ordered Zr0.25Ti0.75Si0.875Ge0.125 [Cm], neutral Ti vacancy (site 4 of 5), 32-atom supercell, elemental reference states; DFT (r2SCAN); formation energy: 3.37 eV